Fe4CoZnO8 in F-43m, #216 by hybrid DFT (HSE06) -> energy of formation -1.70 eV per atom
α-LaB3O6 by hybrid DFT (HSE06) -> calculated least direct gap 7.34 eV, calculated band gap with spin-orbit coupling 7.34 eV, density 4.20 g/cm³, energy above competing phases 8 meV/atom [experiment: density = 4.18 g/cm³ (monoclinic, single crystal)]
K2Se3 in Cmc21 by DFT (r2SCAN) -> shear modulus 10 GPa, Young's modulus 26 GPa
TaGa5La3O14 in P321, #150 by DFT (r2SCAN) -> energy of formation -2.74 eV per atom
Sr2PtH6 in Cmce by DFT (r2SCAN) -> net moment 0.00 μB per atom
Cr2Ta2C3 in R-3m, #166, no spin by DFT (r2SCAN) -> energy of formation -0.28 eV per atom
natrotantite (Ta4Na2O11) by DFT (r2SCAN) -> density 7.69 g/cm³, cohesive energy 6.83 eV/atom [experiment: density = 7.706 g/cm³ (natrotantite, calculated from X-ray cell)]
HgAg2SiSeS3 in Cm, #8 by DFT (r2SCAN) -> calculated band gap 0.69 eV